First-principles data

- α-cristobalite SiO2(101) with 4.9 F per nm², then modified (added HF: 4.9 per nm²), recoil ejection of HF from the surface, kick along the outward normal to the group HF as a whole, which has no covalent bonds to the surface and whose F lies 1.21 Å below the highest atom, 1.63 nm² cell at 0 K, one trajectory after a recoil of 1.106 eV: r²SCAN molecular dynamics (remark: may be off, as the trajectory didn't conserve energy well) out-of-plane translational kinetic energy of the HF group at time 154.3 fs 0.19 eV